crystal  symmetry  method  remark  ΔE_mix vs. Fm-3m K3GaH6 and Fm-3m Na3GaH6 [meV/atom]
K2NaGaH6  Fm-3m  PBEsol+D3(BJ)  doubtful: the cell and its end members may not have kept one structure  -85.15
KNa2GaH6  Fm-3m  SG4  doubtful: the cell and its end members may not have kept one structure  111.3